Simulation summary

Calculations on YInTeSe (R3m) with PET-OMat-S (machine-learned potential) yield a cell volume per atom of 31.7 Å^3/atom.